A neutral O-site vacancy (3-fold site) in rhombohedral CaBi₂SnO₆ [R3] (40-atom cell, from the pure elements) was studied in SevenNet-0 (machine-learned potential), where its defect formation energy equals 3.61 eV.

Within PBEsol+DMFT, a Be substitutional on Mn (next to 8 Mn) in D03 Mn₃Si (1 in 24) is found to have a largest lasting moment of a d shell in the paramagnet of 2.246 μB and a largest instantaneous moment of a d shell of 2.710 μB.

Within GGA-PBEsol, a (100) film of Zr₄PtCu (about 10 Å thick, with Hf for the outermost Zr) is found to have a work function of 3.54 eV.

Within HSE06 hybrid DFT, the (100) surface of In4GaAs2Sb3 [Imm2] (8.9 Å film) is found to have an ionization energy of 4.97 eV.

Within PET-OMAD-S (machine-learned potential), tetragonal LaCdIn₂Al₄ [P4/mmm] is found to have a highest zone-centre vibration of the computed cell of 283.9 cm⁻¹.

Within vdW-DF2, an In substitutional on Zn in orthorhombic AuCu₂Zn [Pmm2] (1 in 8) (remark: doubtful: it includes the strain energy of another functional's geometry) is found to have a substitution energy of 0.55 eV.

Within r2SCAN meta-GGA, La substituting for Hf (site 3 of 3) in Hf3TiO8 [Pm] (1 in 12) (remark: doubtful: two programs disagree under PBEsol) is found to have a substitution energy of 3.31 eV.

Within HSE06 hybrid DFT, the (10-10) surface of PdAuIn2 [P-3m1] (14.5 Å film) is found to have a work function of 3.88 eV.

Within GGA-PBEsol, tetragonal Ir₃InAl₂ [P4/mmm] is found to have a lowest optical phonon at the zone centre (negative if imaginary) of 69.39 cm⁻¹.

Within PET-OMat-S (machine-learned potential), a neutral Ni-site vacancy (10-fold site) in monoclinic YFe₄Ni₈ [C2/m] (26-atom cell, from the pure elements) is found to have a defect formation energy of 1.44 eV.

cubic Co₂Al₃Si [Fd3̄m] was studied in r²SCAN+rVV10, where its density of states within about 0.4 eV of the Fermi level equals 0.315 states/eV per atom.

The (100) surface of MgRu2Ge2 [I4/mmm] (6.3 Å film) was studied in GGA-PBEsol, where its calculated band gap equals 0.00 eV.

Within r²SCAN+D3(BJ), tetragonal RbMgSb [P4/nmm] (remark: doubtful: it includes the strain energy of another functional's geometry) is found to have an energy of formation of -0.73 eV/atom.

Within GGA-PBEsol, orthorhombic Rh₅Sn [Cmmm] is found to have a density of states within about 0.4 eV of the Fermi level of 1.173 states/eV per atom.

A neutral Hf-site vacancy (site 2 of 2) in tetragonal Hf₂TiNbN₄ [I4̄m2] (32-atom cell) was studied in r²SCAN+SOC, where its density of states within about 0.4 eV of the Fermi level equals 0.344 states/eV per atom.

A neutral Al-on-Ru antisite defect (site 1 of 2) in monoclinic Ru₂RhCo₃Al₆ [Pm] (36-atom cell) was studied in HISS, where its density of states within about 0.4 eV of the Fermi level equals 0.137 states/eV per atom.